Computed values

PET-MAD, in a cluster expansion on structures that the potential relaxed and DFT didn't predicts that tetragonal Th₂Sb₂AsS in #99 (pair: As S) (remark: not scaled to DFT) has a share of antisites at 1000 K by a learned potential's cluster expansion, scaled to DFT of 50 % and an ordering energy by a learned potential's cluster expansion, scaled to DFT of -11 meV per atom.